First-principles data

rev-vdW-DF2 predicts that MeSH adsorbed on bare β-Mo2N(001) (coverage 0.69 per nm², intact) (remark: the surface is metastable, as it has a lower form; at best metastable, as a reacted form is lower in r2SCAN+rVV10) has a shortest S(adsorbate)-Mo(surface) bond length of 2.51 Å. r2SCAN + T-matrix and Boltzmann transport predicts that P on C's site in 4H-SiC [P63mc] (4H polytype, quasi-cubic (k) C site, charge +1, no free-carrier scattering, 1e20 defects/cm³, averaged over directions) (remark: this method missed its lab check on dopants that give free carriers; the defect's scattering is probably a little low) has a k$_L$ (T = 300 K, boundary scattering length 20 nm) of 26.7 W/mK, a k$_L$ (T = 300 K, boundary scattering length 100 nm) of 62.8 W/mK and a k$_L$ (T = 300 K, boundary scattering length 1000 nm) of 139 W/mK. RPBE predicts that TaN [P$\bar{6}$m2, No. 187] (isostructural with WC, [1$\bar{1}$00] shear on (0001), isotropic pressure held at 4 GPa, remaining stresses relaxed, stress and strain in excess of their hydrostatic values) has a τ$_{true}$(γ = 15.4%) of 26.2 GPa, a τ$_{true}$(γ = 17.5%) of 25.5 GPa and a τ$_{true}$(γ = 21%) of 22.9 GPa. HSE06 on r2SCAN geometries predicts that an O atom (bonded to 3 In and 1 Ga at 2.10 to 2.17 Å) in amorphous phase of In-Ga-Zn-O with 10:1:1 cation stoichiometry (defect-free quenched configuration #2) (remark: such values missed their lab check; a learned potential made the glass) has a ¹⁷O quadrupole coupling constant (C_Q) of 2.41 MHz.